formula, space group, case, functional, result
AlInO₆Sc₂, No. 146, +1.5% biaxial strain in the (0001) plane, PET-OMAD-S (machine-learned potential), strain-induced change in total energy 5.622 meV atom⁻¹; mean in-plane stress σ_∥ (positive = tensile) 5.385 GPa
In7P2As5, R3m, -, PET-OMAD-S (machine-learned potential), enthalpy of formation -0.19 eV/atom